* Ba2TaRuO6 (P4/mmm), N substituting for O (next to 2 Ta), 1 in 24: optB86b-vdW density of electronic states g(E) within roughly 0.4 eV on either side of the Fermi level 0.350 states/eV per atom, net spin magnetic moment per cell 0.001 μ_B, largest atomic spin magnetic moment 0.000 μ_B
* PtCu₃ intermetallic (I4/mmm, no. 139), substitutional Au impurity at the Cu site (Au_Cu) (site 2 of 2), 1 out of 24: r2SCAN+SOC density of electronic states g(E) within roughly 0.4 eV on either side of the Fermi level 0.387 states/eV per atom
* CaCr2B6 (Immm), Mo substituting for Cr, 1 in 6: DFT (PBEsol) density of electronic states g(E) within roughly 0.4 eV on either side of the Fermi level 0.413 states/eV per atom
* A15 V3Au (Pm-3n), Re substituting for V, 1 in 24: DFT (LDA) density of electronic states g(E) within roughly 0.4 eV on either side of the Fermi level 1.387 states/eV per atom, spin polarization near the Fermi level 2.73 %, net spin magnetic moment per cell 5.25 μ_B, largest atomic spin magnetic moment 0.412 μ_B
* Ti₈Al₂C₃N₃ (P3̄m1, no. 164), substitutional Ga impurity at the Al site (Ga_Al), with 12.5% gallium: r2SCAN+SOC density of electronic states g(E) within roughly 0.4 eV on either side of the Fermi level 0.312 states/eV per atom
* AgIn2 (Fm-3m): DFT (LDA) (remark: doubtful) density of electronic states g(E) within roughly 0.4 eV on either side of the Fermi level 0.344 states/eV per atom
* gamma′-tetracobalt nitride, substitutional Fe impurity at the Co site (Fe_Co) (12-fold site), 1 out of 32: AM05 density of electronic states g(E) within roughly 0.4 eV on either side of the Fermi level 1.217 states/eV per atom, spin polarization near the Fermi level -71.87 %, net spin magnetic moment per cell 51.13 μ_B, largest atomic spin magnetic moment 3.005 μ_B
* cobalt metal (Co) (Fm3̄m, no. 225), substitutional In dopant (In_Co), 1 out of 27: HSEsol density of electronic states g(E) within roughly 0.4 eV on either side of the Fermi level 0.364 states/eV per atom, spin polarization near the Fermi level -51.00 %, net spin magnetic moment per cell 48.41 μ_B, largest atomic spin magnetic moment 2.000 μ_B
* 1T-platinum(IV) selenide: rVV10 (remark: doubtful: the average over energy may be far from the value at the Fermi level itself, and can even change the other way) density of electronic states g(E) within roughly 0.4 eV on either side of the Fermi level 0.298 states/eV per atom
* Bi4As3 (R-3m), Mg substituting for Bi (3-fold site), 1 in 16: r2SCAN+SOC (remark: doubtful) density of electronic states g(E) within roughly 0.4 eV on either side of the Fermi level 0.458 states/eV per atom
* NiCo₂Pd intermetallic (P3m1, no. 156): DFT (r2SCAN) density of electronic states g(E) within roughly 0.4 eV on either side of the Fermi level 0.844 states/eV per atom, spin polarization near the Fermi level -68.53 %, largest atomic spin magnetic moment 1.932 μ_B
* Hf4ZnAlN2 (P-6m2), neutral Al vacancy, 32-atom cell: v2-sregTM density of electronic states g(E) within roughly 0.4 eV on either side of the Fermi level 0.427 states/eV per atom
* AgInSe2 (R-3m): WC density of electronic states g(E) within roughly 0.4 eV on either side of the Fermi level 0.358 states/eV per atom
* MgPd14In (P4/mmm): r2SCAN+SOC density of electronic states g(E) within roughly 0.4 eV on either side of the Fermi level 1.097 states/eV per atom
* CoPdNi₄ intermetallic (Cm, no. 8), substitutional Li impurity at the Ni site (Li_Ni) (site 1 of 4), 1 out of 24: DFT (r2SCAN) density of electronic states g(E) within roughly 0.4 eV on either side of the Fermi level 0.995 states/eV per atom, spin polarization near the Fermi level -71.72 %, net spin magnetic moment per cell 29.86 μ_B, largest atomic spin magnetic moment 2.057 μ_B
* yttrium palladium antimonide (Y₂Pd₆Sb₃) (P6̄2m, no. 189): optB86b-vdW density of electronic states g(E) within roughly 0.4 eV on either side of the Fermi level 0.441 states/eV per atom
* ordered Ba₀.₀₆₂₅Sr₀.₉₃₇₅ (P4/mmm, no. 123), neutral Sr vacancy (V_Sr) (site 1 of 7), 32-atom supercell: hybrid DFT (HSE06) density of electronic states g(E) within roughly 0.4 eV on either side of the Fermi level 1.088 states/eV per atom
* ZrNb₅Mo₁₀ intermetallic (I4̄2m, no. 121), near configuration: r2SCAN+D3(BJ)-ATM density of electronic states g(E) within roughly 0.4 eV on either side of the Fermi level 0.603 states/eV per atom, binding energy Eb of the defect pair (negative for attraction) 0.002 eV
* ZrMo2Se4Te2, neutral Mo vacancy (next to 3 Se and 3 Te) in a sheet, 27-atom cell: DFT (LDA) density of electronic states g(E) within roughly 0.4 eV on either side of the Fermi level 0.452 states/eV per atom
* Ba2AlTe4 (P21/m), neutral Te vacancy (site 3 of 3), 28-atom cell: DFT (r2SCAN) (remark: doubtful: the cells may differ in a second way, such as a distortion that only some of them made, so their differences needn't come from the stated change) density of electronic states g(E) within roughly 0.4 eV on either side of the Fermi level 0.010 states/eV per atom
* CoIrPt2Si2 (P-4m2): HSE12 density of electronic states g(E) within roughly 0.4 eV on either side of the Fermi level 0.324 states/eV per atom
* calcium platinum phosphide (CaPtP) (P3̄m1, no. 164): HSEsol (remark: doubtful) density of electronic states g(E) within roughly 0.4 eV on either side of the Fermi level 0.458 states/eV per atom
* ZnIn₄Ga₅ intermetallic (P1, no. 1), substitutional Ge impurity at the Ga site (Ge_Ga) (site 2 of 5), 1 out of 15: BEEF-vdW density of electronic states g(E) within roughly 0.4 eV on either side of the Fermi level 0.391 states/eV per atom
* V₃Co intermetallic (Pm3̄n, no. 223): v2-sregTM density of electronic states g(E) within roughly 0.4 eV on either side of the Fermi level 1.010 states/eV per atom